According to GGA-PBEsol, NiCuPTe₂ (space group Cmc2₁) has a volume of 19 Å³ per atom.

According to r²SCAN, ordered Sn₀.₅Si₀.₅O₂ (space group P312) (88% unlike-species pairs, P312 ordering) has a volume of 19 Å³ per atom.

According to SOGGA11, hexagonal Gd₂O₃ (space group P3̄m1) (biaxially strained by +0.5% in the (101̄0) plane) has a net magnetic moment μ of 2.8 μB/atom.

At the r²SCAN level, Cu₅Ge (space group C2/m) (biaxially strained by -3.6% in the (100) plane, cell otherwise fixed) shows a D(E) averaged from about 0.2 eV below to about 0.2 eV above EF of 0.265 states/eV per atom and an average of the two in-plane principal stresses (tension taken as positive) of -15.39 GPa.